formula  symmetry  functional  average volume per atom [A^3/atom]
Si3C  Imm2, no. 44  DFT (r2SCAN)  14.8
TaNb3O8  Cmmm, no. 65  DFT-PBEsol  11.6
Al3InSb3As  R3m, no. 160  MACE-MPA-0 (machine-learned potential)  29.6
NbTaC  P3m1  PET-OMat-S (machine-learned potential)  14.1
Li4Mg  C2/m, no. 12  DFT-PBEsol  20.2
CdHg5Zn2S4Se4  Amm2, no. 38  PET-OMAD-S (machine-learned potential)  25.2
MgIn2Sb  Cm, no. 8  DFT-PBEsol  25.4
Sn2GeSeTe2  P3m1, no. 156  DFT-PBE  30.0